Calculated properties

According to r²SCAN, Na$_{3}$AuIn$_{2}$ in Fd$\bar{3}$m, cubic has a superconducting pairing gap of 0.092 meV, a superconducting London penetration depth of 90 nm, a coherence length of 590 nm, a Sommerfeld constant γ including the electron-phonon factor (1 + λ) of 9.7 mJ/(K² mol of formula units), a total density of states at E$_{F}$ (spin up + spin down) of 0.46 per eV per atom and a ħΩ_p of 2.7 eV.

At the r²SCAN level, Ti$_{6}$CN$_{5}$ in C2/m, monoclinic shows a superconducting pairing gap of 0.52 meV, a relative spread of the superconducting gap of 57 %, a superconducting London penetration depth of 45 nm, a coherence length of 150 nm, a Sommerfeld constant γ including the electron-phonon factor (1 + λ) of 15 mJ/(K² mol of formula units) and a total density of states at E$_{F}$ (spin up + spin down) of 0.34 per eV per atom.

According to PBEsol+SOC, Ti$_{7}$TaN$_{8}$ in Fm$\bar{3}$m, cubic has a superconducting pairing gap of 2.1 meV, a relative spread of the superconducting gap of 38 %, a superconducting London penetration depth of 34 nm, a coherence length of 40 nm, a Sommerfeld constant γ including the electron-phonon factor (1 + λ) of 28 mJ/(K² mol of formula units) and a total density of states at E$_{F}$ (spin up + spin down) of 0.41 per eV per atom.

According to r²SCAN, YPd$_{3}$S$_{4}$ in Pm$\bar{3}$n, cubic has a superconducting pairing gap of 0.35 meV, a relative spread of the superconducting gap of 39 %, a superconducting London penetration depth of 98 nm, a coherence length of 100 nm, a Sommerfeld constant γ including the electron-phonon factor (1 + λ) of 18 mJ/(K² mol of formula units) and a total density of states at E$_{F}$ (spin up + spin down) of 0.58 per eV per atom.

According to r²SCAN, ThCr2Si2-type SrRh$_{2}$As$_{2}$ has a superconducting pairing gap of 0.43 meV, a relative spread of the superconducting gap of 66 %, a superconducting London penetration depth of 62 nm, a coherence length of 140 nm, a Sommerfeld constant γ including the electron-phonon factor (1 + λ) of 12 mJ/(K² mol of formula units) and a total density of states at E$_{F}$ (spin up + spin down) of 0.59 per eV per atom.

According to PBEsol+SOC, Ta8W in I4/mmm has a superconducting pairing gap of 0.64 meV, a relative spread of the superconducting gap of 31 %, a superconducting London penetration depth of 37 nm, a coherence length of 100 nm, a Sommerfeld constant γ including the electron-phonon factor (1 + λ) of 40 mJ/(K² mol of formula units) and a total density of states at E$_{F}$ (spin up + spin down) of 1.10 per eV per atom.

At the PBEsol+SOC level, Pt$_{5}$SnP in P4/mmm, tetragonal shows a superconducting pairing gap of 0.045 meV, a superconducting London penetration depth of 62 nm, a coherence length of 1600 nm, a Sommerfeld constant γ including the electron-phonon factor (1 + λ) of 8.4 mJ/(K² mol of formula units), a total density of states at E$_{F}$ (spin up + spin down) of 0.35 per eV per atom and a ħΩ_p of 3.8 eV.

At the PBEsol+SOC level, SrHg$_{2}$In$_{2}$ in I4/mmm, tetragonal shows a superconducting pairing gap of 0.062 meV, a superconducting London penetration depth of 46 nm, a coherence length of 2000 nm, a Sommerfeld constant γ including the electron-phonon factor (1 + λ) of 6.4 mJ/(K² mol of formula units), a total density of states at E$_{F}$ (spin up + spin down) of 0.37 per eV per atom and a ħΩ_p of 5.3 eV.

At the r²SCAN level, Re$_{3}$N in P$\bar{6}$m2, hexagonal shows a superconducting pairing gap of 0.25 meV, a relative spread of the superconducting gap of 51 %, a superconducting London penetration depth of 39 nm, a coherence length of 370 nm, a Sommerfeld constant γ including the electron-phonon factor (1 + λ) of 5.8 mJ/(K² mol of formula units) and a total density of states at E$_{F}$ (spin up + spin down) of 0.41 per eV per atom.

At the PBEsol+SOC level, SrPtGe$_{3}$ in I4mm, tetragonal shows a superconducting pairing gap of 0.029 meV, a superconducting London penetration depth of 52 nm, a coherence length of 3900 nm, a Sommerfeld constant γ including the electron-phonon factor (1 + λ) of 4.6 mJ/(K² mol of formula units), a total density of states at E$_{F}$ (spin up + spin down) of 0.28 per eV per atom and a ħΩ_p of 4.5 eV.

According to r²SCAN, LiRh$_{3}$ in Imm2, orthorhombic has a superconducting pairing gap of 0.065 meV, a superconducting London penetration depth of 35 nm, a coherence length of 1200 nm, a Sommerfeld constant γ including the electron-phonon factor (1 + λ) of 11 mJ/(K² mol of formula units), a total density of states at E$_{F}$ (spin up + spin down) of 0.81 per eV per atom and a ħΩ_p of 6.6 eV.

At the r²SCAN level, Zr$_{4}$CuP in P4/mcc, tetragonal shows a superconducting pairing gap of 0.10 meV, a superconducting London penetration depth of 78 nm, a coherence length of 430 nm, a Sommerfeld constant γ including the electron-phonon factor (1 + λ) of 14 mJ/(K² mol of formula units), a total density of states at E$_{F}$ (spin up + spin down) of 0.68 per eV per atom and a ħΩ_p of 3.1 eV.

At the r²SCAN level, MgAg$_{4}$Zn$_{4}$ in I4/mmm, tetragonal shows a superconducting pairing gap of 0.018 meV, a superconducting London penetration depth of 27 nm, a coherence length of 11000 nm, a Sommerfeld constant γ including the electron-phonon factor (1 + λ) of 7.3 mJ/(K² mol of formula units), a total density of states at E$_{F}$ (spin up + spin down) of 0.25 per eV per atom and a ħΩ_p of 8.5 eV.

According to r²SCAN, Y2Ni2Sn in Immm has a superconducting pairing gap of 0.039 meV, a superconducting London penetration depth of 64 nm, a coherence length of 1500 nm, a Sommerfeld constant γ including the electron-phonon factor (1 + λ) of 11 mJ/(K² mol of formula units), a total density of states at E$_{F}$ (spin up + spin down) of 0.64 per eV per atom and a ħΩ_p of 3.6 eV.

According to r²SCAN, Nb$_{3}$N$_{2}$ in R$\bar{3}$c, rhombohedral has a superconducting pairing gap of 1.2 meV, a relative spread of the superconducting gap of 19 %, a superconducting London penetration depth of 66 nm, a coherence length of 36 nm, a Sommerfeld constant γ including the electron-phonon factor (1 + λ) of 11 mJ/(K² mol of formula units) and a total density of states at E$_{F}$ (spin up + spin down) of 0.54 per eV per atom.

According to r²SCAN, Sr$_{2}$Cu$_{2}$Zn in Immm, orthorhombic has a superconducting pairing gap of 0.025 meV, a superconducting London penetration depth of 57 nm, a coherence length of 3500 nm, a Sommerfeld constant γ including the electron-phonon factor (1 + λ) of 8.2 mJ/(K² mol of formula units), a total density of states at E$_{F}$ (spin up + spin down) of 0.49 per eV per atom and a ħΩ_p of 4.1 eV.

According to r²SCAN, Zr$_{3}$C in R$\bar{3}$m, rhombohedral has a superconducting pairing gap of 0.50 meV, a relative spread of the superconducting gap of 130 %, a superconducting London penetration depth of 73 nm, a coherence length of 83 nm, a Sommerfeld constant γ including the electron-phonon factor (1 + λ) of 12 mJ/(K² mol of formula units) and a total density of states at E$_{F}$ (spin up + spin down) of 0.79 per eV per atom.

At the r²SCAN level, Zr3ZnN in Cmcm shows a superconducting pairing gap of 0.23 meV, a relative spread of the superconducting gap of 62 %, a superconducting London penetration depth of 74 nm, a coherence length of 190 nm, a Sommerfeld constant γ including the electron-phonon factor (1 + λ) of 12 mJ/(K² mol of formula units) and a total density of states at E$_{F}$ (spin up + spin down) of 0.69 per eV per atom.

At the r²SCAN level, La$_{2}$Rh$_{2}$Au in Cmmm, orthorhombic shows a superconducting pairing gap of 0.24 meV, a relative spread of the superconducting gap of 120 %, a superconducting London penetration depth of 66 nm, a coherence length of 260 nm, a Sommerfeld constant γ including the electron-phonon factor (1 + λ) of 10 mJ/(K² mol of formula units) and a total density of states at E$_{F}$ (spin up + spin down) of 0.51 per eV per atom.

According to r²SCAN, BaCuAl$_{2}$ in Cmcm, orthorhombic has a superconducting pairing gap of 0.067 meV, a superconducting London penetration depth of 57 nm, a coherence length of 1300 nm, a Sommerfeld constant γ including the electron-phonon factor (1 + λ) of 6.3 mJ/(K² mol of formula units), a total density of states at E$_{F}$ (spin up + spin down) of 0.47 per eV per atom and a ħΩ_p of 4.2 eV.

At the r²SCAN level, Ta4NbW in P4/mmm shows a superconducting pairing gap of 0.83 meV, a relative spread of the superconducting gap of 38 %, a superconducting London penetration depth of 37 nm, a coherence length of 82 nm, a Sommerfeld constant γ including the electron-phonon factor (1 + λ) of 26 mJ/(K² mol of formula units) and a total density of states at E$_{F}$ (spin up + spin down) of 1.04 per eV per atom.

At the r²SCAN level, YTiNi in P4/nmm, tetragonal shows a superconducting pairing gap of 0.15 meV, a relative spread of the superconducting gap of 54 %, a superconducting London penetration depth of 72 nm, a coherence length of 270 nm, a Sommerfeld constant γ including the electron-phonon factor (1 + λ) of 11 mJ/(K² mol of formula units) and a total density of states at E$_{F}$ (spin up + spin down) of 1.03 per eV per atom.

At the r²SCAN level, Sn$_{2}$Se$_{3}$ in P$\bar{3}$m1, trigonal shows a superconducting pairing gap of 0.42 meV, a relative spread of the superconducting gap of 59 %, a superconducting London penetration depth of 100 nm, a coherence length of 130 nm, a Sommerfeld constant γ including the electron-phonon factor (1 + λ) of 6.3 mJ/(K² mol of formula units) and a total density of states at E$_{F}$ (spin up + spin down) of 0.31 per eV per atom.

According to r²SCAN, TaPt3 in Pmmn has a superconducting pairing gap of 0.075 meV, a superconducting London penetration depth of 63 nm, a coherence length of 810 nm, a Sommerfeld constant γ including the electron-phonon factor (1 + λ) of 6.6 mJ/(K² mol of formula units), a total density of states at E$_{F}$ (spin up + spin down) of 0.49 per eV per atom and a ħΩ_p of 3.8 eV.